At the r2SCAN+rVV10//rev-vdW-DF2 level, the step IrCl(CO)3* + B* → Ir(CO)3* + BCl* on Ir(111) with a preadsorbed B coverage of 21.3 nm⁻² (periodic surface cell of 1.03 square nanometres) (remark: the same calculation in rev-vdW-DF2 missed its lab check on clean surfaces' barriers; the surface itself rearranges; an adsorbed state may be short-lived; the search may have missed a lower arrangement of the layer) shows an activation barrier from the separately adsorbed reactants of 1.15 eV. At the harmonic transition-state theory on rev-vdW-DF2 level, the reaction Zr(C2H4)Cp2Cl* → ZrCp2Cl* + C2H4* on Al-terminated D023-ZrAl3(110) (remark: this method missed its lab check on barriers; a lower path, on which other bonds change too, may exist; the barrier may be far too high, as the path may not begin at the reactant's lowest pose) shows a log10 of the forward rate constant in s⁻¹ (200 °C) of 6.1, a log10 of the forward rate constant in s⁻¹ (300 °C) of 7.2, a log10 of the forward rate constant in s⁻¹ (400 °C) of 7.9 and a log10 of the backward rate constant in s⁻¹ (300 °C, per site at unit coverages) of 2.0. According to r2SCAN, a scandium substitutional on magnesium neighboring a scandium substitutional on magnesium (Sc_{Mg}–Sc_{Mg}) in MgO (lowest formation energy configuration for each q) (remark: the supercell may bias an open shell's anisotropy; not checked against measurements) has a slope of the formation energy with tensile biaxial strain in the (001) plane (charge 0, minimum over orientations) of -162 meV/%, a slope of the formation energy with tensile biaxial strain in the (001) plane (charge 0, maximum over orientations) of -154 meV/%, a slope of the formation energy with tensile strain under uniaxial stress along [110] (charge 0, minimum over orientations) of -114 meV/% and a slope of the formation energy with tensile strain under uniaxial stress along [110] (charge 0, maximum over orientations) of -32 meV/%. At the HSE06 level, an arsenic vacancy (V_{As}) in AlAs (total magnetic moment 1 μB for q = +2 and 0 μB for q = +1) (remark: one charge is never the lowest (negative U); such values missed their lab check) shows an effective phonon energy (charge +2, along the +2/+1 configuration coordinate) of 16 meV, a relaxation energy (charge +1, from the geometry of charge +2) of 0.67 eV, a Huang Rhys factor (charge +1, from the geometry of charge +2) of 37, an effective phonon energy (charge +1, along the +2/+1 configuration coordinate) of 18 meV and an emission width at 0 K (electron capture at charge +2) of 0.23 eV.